{"compound": "trigonal ordered Sc0.5Al0.5N", "space_group": "P3m1", "method": "PET-MAD-S 1.6 (machine-learned potential)", "cell volume per atom [Å^3/atom]": 12.4}